Simulation summary

1. InScO3 [P63/mmc], +1% biaxial strain in the (0001) plane: DFT (PBEsol) ΔE vs. the undeformed cell 2.692 meV atom⁻¹, average in-plane stress (tensile positive) 3.492 GPa
2. GaInSeTe [P3̄m1, No. 164], +2% biaxial strain in the (0001) plane, other dimensions held: r²SCAN+rVV10 ΔE vs. the undeformed cell 6.123 meV atom⁻¹, average in-plane stress (tensile positive) 1.649 GPa
3. Cd2SeTe [R3m], +3% biaxial strain in the (0001) plane: DFT (PBEsol) ΔE vs. the undeformed cell 12.37 meV atom⁻¹, average in-plane stress (tensile positive) 2.183 GPa
4. zinc blende GaAs, +1.5% biaxial strain in the (110) plane: MACE-MPA-0 (machine-learned potential) ΔE vs. the undeformed cell 4.163 meV atom⁻¹, average in-plane stress (tensile positive) 1.831 GPa
5. rutile SnO₂, +1.2% biaxial strain in the (110) plane: r²SCAN+D3(BJ) ΔE vs. the undeformed cell 5.819 meV atom⁻¹, average in-plane stress (tensile positive) 6.302 GPa
6. Sn₅Cu₆ [C2/c, No. 15], -3% biaxial strain in the (001) plane: MACE-MPA-0 (machine-learned potential) ΔE vs. the undeformed cell 12.98 meV atom⁻¹, average in-plane stress (tensile positive) -3.954 GPa
7. AgCuBr₂ [R3m, No. 160], -3% uniaxial strain along [0001]: PET-OMat-S (machine-learned potential) ΔE vs. the undeformed cell 2.540 meV atom⁻¹, applied uniaxial stress (σ > 0 for tension) -1.003 GPa
8. ZnMn₄O₈ [C2/m, No. 12], +0.8% biaxial strain in the (001) plane: CHGNet 0.3.0 (machine-learned potential) ΔE vs. the undeformed cell 0.950 meV atom⁻¹, average in-plane stress (tensile positive) 1.629 GPa
9. greenockite (CdS), +3% uniaxial strain along [11-20], other dimensions held: Stillinger-Weber (force field) ΔE vs. the undeformed cell 7.928 meV atom⁻¹, applied uniaxial stress (σ > 0 for tension) 3.348 GPa
10. monoclinic Ga₂O₃, +2% uniaxial strain along [010]: GFN1-xTB (tight binding) ΔE vs. the undeformed cell 2.045 meV atom⁻¹, applied uniaxial stress (σ > 0 for tension) 2.874 GPa
11. AlGa₄InSb₆ [Cm, No. 8], +1.5% biaxial strain in the (001) plane: PET-OMat-S (machine-learned potential) ΔE vs. the undeformed cell 3.349 meV atom⁻¹, average in-plane stress (tensile positive) 1.129 GPa
12. Sc3In2N5 [R-3m], -1.2% biaxial strain in the (0001) plane: PET-OMAD-S (machine-learned potential) ΔE vs. the undeformed cell 4.723 meV atom⁻¹, average in-plane stress (tensile positive) -5.423 GPa
13. ZrTi3Si3Ge [Pm], +2.4% biaxial strain in the (001) plane: MACE-MPA-0 (machine-learned potential) ΔE vs. the undeformed cell 13.15 meV atom⁻¹, average in-plane stress (tensile positive) 5.435 GPa
14. ZrPbO₃ [Amm2, No. 38], -1.5% biaxial strain in the (100) plane: PET-MAD-S 1.6 (machine-learned potential) ΔE vs. the undeformed cell 5.602 meV atom⁻¹, average in-plane stress (tensile positive) -4.297 GPa
15. VTaTi₂S₈ [Cmm2, No. 35], +1.5% biaxial strain in the (100) plane: MACE-MPA-0 (machine-learned potential) ΔE vs. the undeformed cell 4.419 meV atom⁻¹, average in-plane stress (tensile positive) 2.344 GPa
16. CuK₅Sb₂ [R3̄m, No. 166], +2.4% biaxial strain in the (0001) plane: DFT (PBEsol) ΔE vs. the undeformed cell 5.331 meV atom⁻¹, average in-plane stress (tensile positive) 0.968 GPa
17. α-MoO3 [Pnma], +1% uniaxial strain along [100]: DFT-LDA ΔE vs. the undeformed cell 0.164 meV atom⁻¹, applied uniaxial stress (σ > 0 for tension) 0.423 GPa
18. GaInCu₂Se₄ [I4̄, No. 82], +4.5% shear strain between [001] and [100]: PW91 (remark: doubtful: it includes the strain energy of another functional's geometry) ΔE vs. the undeformed cell 5.046 meV atom⁻¹
19. ZrW2MoN4 [P2/m], -0.8% uniaxial strain along [100]: SevenNet-0 (machine-learned potential) ΔE vs. the undeformed cell 0.745 meV atom⁻¹, applied uniaxial stress (σ > 0 for tension) -2.809 GPa
20. Cd₄Te₃Se [P4̄3m, No. 215], -1.5% biaxial strain in the (111) plane: Stillinger-Weber (force field) ΔE vs. the undeformed cell 4.077 meV atom⁻¹, average in-plane stress (tensile positive) -1.369 GPa
21. AlInPSb [R3m, No. 160], +2% biaxial strain in the (0001) plane, other dimensions held: CHGNet 0.3.0 (machine-learned potential) (remark: doubtful: it relaxed to a cell whose proportions differ from the given one's by over 8%) ΔE vs. the undeformed cell 6.205 meV atom⁻¹, average in-plane stress (tensile positive) 1.723 GPa
22. AlNi [R3̄m, No. 166], +4.5% biaxial strain in the (0001) plane: MEAM (force field) ΔE vs. the undeformed cell 16.08 meV atom⁻¹, average in-plane stress (tensile positive) 4.444 GPa
23. Sc₄N₃F₃ [C2, No. 5], +2% uniaxial strain along [100]: PET-MAD-S 1.6 (machine-learned potential) ΔE vs. the undeformed cell 1.773 meV atom⁻¹, applied uniaxial stress (σ > 0 for tension) 2.271 GPa
24. Sc₂YN₃ [C2/m, No. 12], +1.5% biaxial strain in the (001) plane, other dimensions held: MACE-MPA-0+D3(BJ) (machine-learned potential) ΔE vs. the undeformed cell 8.066 meV atom⁻¹, average in-plane stress (tensile positive) 6.834 GPa
25. W₂CaBaO₈ [I4̄, No. 82], -1.5% biaxial strain in the (001) plane, other dimensions held: DFT-LDA ΔE vs. the undeformed cell 4.250 meV atom⁻¹, average in-plane stress (tensile positive) -3.379 GPa
26. Ga₃PAs₂ [P3m1, No. 156], +1.5% biaxial strain in the (0001) plane, other dimensions held: GFN1-xTB (tight binding) ΔE vs. the undeformed cell 4.666 meV atom⁻¹, average in-plane stress (tensile positive) 2.037 GPa
27. Ga₂InAlSb₄ [Pm, No. 6], +0.8% biaxial strain in the (001) plane: PET-OMAD-S (machine-learned potential) ΔE vs. the undeformed cell 1.130 meV atom⁻¹, average in-plane stress (tensile positive) 0.747 GPa
28. Zn₂MgO₃ [Imm2, No. 44], -1% uniaxial strain along [010]: DFT (PBE) ΔE vs. the undeformed cell 0.485 meV atom⁻¹, applied uniaxial stress (σ > 0 for tension) -1.182 GPa
29. Mg₂PbSeTe₂ [Imm2, No. 44], +2% uniaxial strain along [010], other dimensions held: SevenNet-l3i5 (machine-learned potential) ΔE vs. the undeformed cell 1.911 meV atom⁻¹, applied uniaxial stress (σ > 0 for tension) 0.827 GPa
30. Ga₂La [P6/mmm, No. 191], +1.5% biaxial strain in the (0001) plane: PET-OMat-S (machine-learned potential) ΔE vs. the undeformed cell 4.596 meV atom⁻¹, average in-plane stress (tensile positive) 1.983 GPa
31. kesterite-type SnZnCu₂S₄, -2.4% biaxial strain in the (001) plane, other dimensions held: DFT (PBEsol) ΔE vs. the undeformed cell 13.60 meV atom⁻¹, average in-plane stress (tensile positive) -4.654 GPa
32. Ge₃Si₃N₈ [P6̄, No. 174], +3% uniaxial strain along [0001], other dimensions held: DFT (PBEsol) (remark: doubtful) ΔE vs. the undeformed cell 13.92 meV atom⁻¹